Computed values

PET-OMat-S (machine-learned potential) predicts that Co6Mn5Ge (Immm) has a wavenumber of the lowest-lying optical phonon at the Brillouin zone centre (negative if imaginary) of 118.0 cm-1. GGA-PBEsol predicts that Zn3Mg3Se2Te4 (P3m1) has a wavenumber of the lowest-lying optical phonon at the Brillouin zone centre (negative if imaginary) of 26.02 cm-1. PET-OMat-S (machine-learned potential) gives SnMnPAs (I2_12_12_1) (remark: not the ground state; doubtful: it relaxed to a cell whose proportions differ from the given one's by over 8%) an E_form of 0.00 eV atom⁻¹. rev-vdW-DF2 gives Pt3Mo (Pm-3m) a volume of 15.4 Å³/atom. TM predicts that MgSiB4 (Immm) (remark: doubtful: it includes the strain energy of another functional's geometry) has an energy relative to the P6/mmm ordering of -7.261 meV/atom. HSE03 gives Ge2Sn2S3Te (Cm) a calculated energy gap of 0.35 eV. r²SCAN gives NiCo2Mo3Si3 (P3m1) (uniaxial [1-100] strain of -1%) an a of 3.773 Å, a cell parameter along the c axis of 10.21 Å, a theoretical density of 7.178 g/cm3, an average nearest-neighbor distance of 2.333 Å, a d_min(Si–first shell) of 2.256 Å and a maximum distance from Si to its first-shell neighbors of 2.825 Å. MACE-MPA-0 (machine-learned potential) predicts that Pb2PdO3 (Immm) has an E_form of -0.91 eV atom⁻¹. MS-PBEl predicts that Pb3HgSe4 (P1) (remark: doubtful: it includes the strain energy of another functional's geometry) has an E_form of -0.38 eV atom⁻¹. AM05 predicts that SnTiZrPb3O9 (Cm) has an electron effective mass of 0.38 m₀. r2SCANh gives SnRaF6 (R-3) a volume of 15.3 Å³/atom. HSE gives PbSi6C3Ge4 (R3m) (remark: doubtful: it includes the strain energy of another functional's geometry) an E_form of 0.45 eV atom⁻¹. PET-OMat-S (machine-learned potential) gives Ga6Cr6Mn (Immm) (remark: without LO-TO splitting) a highest Γ-point phonon frequency of 314 cm-1. r²SCAN predicts that PdGaZn2Zr8 (P422) has a theoretical density of 7.123 g/cm3, an average nearest-neighbor distance of 2.782 Å, an a of 6.840 Å, a cell parameter along the c axis of 5.165 Å and an average nearest-neighbor distance at the 10-coordinate Zn site of 2.833 Å. r2SCAN+rVV10 gives SnReS4 (P2/m) a theoretical density of 5.909 g/cm3, an average nearest-neighbor distance of 2.417 Å, an a of 5.550 Å, a unit cell dimension b of 3.388 Å, a cell parameter along the c axis of 6.482 Å and a lattice angle β of the conventional cell of 92.84 degrees. vdW-DF-cx predicts that Na2PdCl6 (sodium hexachloropalladate(IV)) (R-3) (remark: doubtful) has a hole effective mass mh* harmonically averaged over directions of 1.493 m₀.